{"formula": "cubic AlOs₂Ta", "sg": "Fm3̄m, cubic", "xc": "PBE", "ΔE_f [eV/atom]": -0.52}
{"formula": "orthorhombic SnGeS₂", "sg": "Pmn2₁, orthorhombic", "xc": "MACE-MPA-0 (machine-learned potential)", "remark": "doubtful: it includes the strain energy of another functional's geometry", "ΔE_f [eV/atom]": -0.34}
{"formula": "HfZrO4", "sg": "R-3m", "xc": "MACE-MPA-0 (machine-learned potential)", "ΔE_f [eV/atom]": -3.56}
{"formula": "MoTiC2", "sg": "P3m1", "xc": "PBE", "remark": "doubtful: it includes the strain energy of another functional's geometry", "ΔE_f [eV/atom]": -0.11}
{"formula": "cubic Cu₃Mn₄DyO₁₂", "sg": "Im3̄, cubic", "xc": "PBE+U", "ΔE_f [eV/atom]": -1.85}
{"formula": "cubic In₃Lu", "sg": "Pm3̄m, cubic", "xc": "r²SCAN", "ΔE_f [eV/atom]": -0.43}
{"formula": "monoclinic In₃ScO₆", "sg": "Cm, monoclinic", "xc": "PBEsol", "ΔE_f [eV/atom]": -2.09}
{"formula": "TaVO5", "sg": "I4mm", "xc": "r2SCAN+rVV10", "remark": "doubtful: it includes the strain energy of another functional's geometry", "ΔE_f [eV/atom]": -2.57}
{"formula": "tetragonal Sn₅MgO₆", "sg": "P4mm, tetragonal", "xc": "SevenNet-0+D3(BJ) (machine-learned potential)", "ΔE_f [eV/atom]": -1.53}
{"formula": "tetragonal TaBi₂KO₆", "sg": "P4mm, tetragonal", "xc": "PBE", "ΔE_f [eV/atom]": -1.81}
{"formula": "SnSi2O6", "sg": "C2", "xc": "MACE-MPA-0+D3(BJ) (machine-learned potential)", "ΔE_f [eV/atom]": -2.51}
{"formula": "cryolite-type YNa₃F₆", "xc": "PBEsol", "ΔE_f [eV/atom]": -3.28}